Calculated properties

Compound & Space group & System & Theory & Remark & Result \\
\hline
B–Ba pair (neutral atoms, isolated) & - & pair energy minus the sum of the isolated-atom energies, lowest state found & scalar-relativistic PBE0 & not checked against measurements & interaction energy at a separation of 0.45 Å 816.7 eV; interaction energy at a separation of 0.5 Å 613.6 eV; interaction energy at a separation of 0.6 Å 357.2 eV; interaction energy at a separation of 0.7 Å 219.1 eV; interaction energy at a separation of 0.8 Å 141.7 eV; interaction energy at a separation of 0.9 Å 94.43 eV \\
gaseous Zr(vinyl)(OMe)3 & - & name: trimethoxo(vinyl)zirconium & B2GP-PLYP-D3(BJ)//ωB97X-D3(BJ) & not checked against measurements; the ion is at best metastable & EA_ad -0.41 eV; vertical detachment energy (VDE) of the anion 0.60 eV \\
otherwise bare MgO(100) slab with adsorbed methanol & - & non-dissociative adsorption, θ = 0.71 nm⁻² & rev-vdW-DF2//r²SCAN+rVV10 & - & E_ads (negative for stable adsorption) -0.62 eV \\
SrCd & No. 221 & cell and coordinates from the r²SCAN meta-GGA & r²SCAN+SOC + Boltzmann transport with a constant mean free path & not checked against measurements & transverse orbital magnetoresistance Δρ/ρ at Bλ = 100 T nm (averaged over three axes) 1.3 %; transverse orbital magnetoresistance Δρ/ρ at Bλ = 1000 T nm (averaged over three axes) 30 %; ordinary (orbital) longitudinal magnetoresistance averaged over three axes at a field–mean-free-path product of 100 T nm 0.26 %; ordinary (orbital) longitudinal magnetoresistance averaged over three axes at a field–mean-free-path product of 1000 T nm 5.9 % \\